1. hydroxylated (001) face of monoclinic-phase HfO₂ bearing 7.6 bridging OH groups per square nanometer, surface Hf atom (bonded to 6 O, and to O of the adsorbate; 1.1 Å below the adsorbate-free surface's top heavy atom) beside intact adsorbed iPrOH, 0.95 nm⁻² coverage: HSE06 ΔSCF on r2SCAN+rVV10 geometries (remark: its lab check passed, but had no case like this; its calibration, in a metal, may not carry over; less sure for a transition metal in a compound) BE(Hf 4f7/2) relative to E_vac of the surface prior to adsorption (single-line experimental calibration) 21.44 eV